Computed values

## Sn5C (space group P3m1)
DFT (PBEsol) results
atomic volume: 28.2 Å³ per atom

## Ba2Br5 (barium bromide) (space group Ibam), under biaxial strain of -2.25% in the (001) plane
HSE12s results
atomic volume: 31.9 Å³ per atom

## MgCdHg2Se4 (space group P3m1)
PET-OMAD-S+D3(BJ) (machine-learned potential) results
atomic volume: 27.1 Å³ per atom

## intermetallic WPt2 (space group I4/mmm)
MACE-MPA-0 (machine-learned potential) results
atomic volume: 15.9 Å³ per atom